Q: What does r²SCAN+U give for the Pt<sub>2</sub>TiO<sub>6</sub> (0001) surface (space group P-31m, trigonal)?
A: The ionization energy is 6.83 eV.